According to vdW-DF-C09, an As-on-S substitution (site 2 of 2) in SSe (space group P212121, #19) (substitution level 1/16) (remark: doubtful: it includes the strain energy of another functional's geometry) has a substitution energy E_sub of 0.62 eV.

According to PET-OMat-S (machine-learned potential), a Lu-on-Sc substitution in O2Sc (space group C2/m, #12) (substitution level 1/8) has a substitution energy E_sub of -0.46 eV.

According to r2SCAN meta-GGA, N substituting for O (site 2 of 5) in Y3WO7 (space group C2221) (1 in 28) has a substitution energy E_sub of 1.74 eV.

According to GGA-PBEsol, a Hg-on-Cu substitution in Cu2Rb2S4Ti (space group P42/mcm, #132) (substitution level 1/8) has a substitution energy E_sub of 1.85 eV.

At the HSE06 hybrid DFT level, Al substituting for Ge (site 2 of 6) in Sn3Ge6Si (space group Cm) (1 in 18) shows a substitution energy E_sub of 0.27 eV.

At the GGA-PBEsol level, a Si-on-Sb substitution in Pd2SbZr (space group P63/mmc, #194) (substitution level 1/8) shows a substitution energy E_sub of -0.38 eV.

At the r2SCAN+SOC level, a Hf-on-La substitution (site 2 of 2) in La6P5S (space group C2/m, #12) (substitution level 1/18) (remark: doubtful: it includes the strain energy of another functional's geometry) shows a substitution energy E_sub of 1.85 eV.

According to r2SCAN meta-GGA, Al substituting for Hg in HgTe (space group P3221) (1 in 12) has a substitution energy E_sub of -0.08 eV.

According to SevenNet-l3i5 (machine-learned potential), a Hf-on-Ti substitution in Al2Co2IrRhTi2 (space group P-4m2, #115) (substitution level 1/8) has a substitution energy E_sub of 0.26 eV.

According to MACE-MPA-0+D3(BJ) (machine-learned potential), a Se-on-O substitution (next to 2 Ge and 1 Sn) in ordered Sn0.5Ge0.5O2 (space group Cmmm, #65) (substitution level 1/16) has a substitution energy E_sub of 4.97 eV.

At the PET-OMAD-S (machine-learned potential) level, a Zr-on-Hf substitution (4-fold site) in As2Hf6Pd (space group P31m, #157) (substitution level 1/18) shows a substitution energy E_sub of -0.07 eV.

According to r2SCAN+SOC, Se substituting for I in Mo3S3I (space group R-3) (1 in 4) has a substitution energy E_sub of 0.12 eV.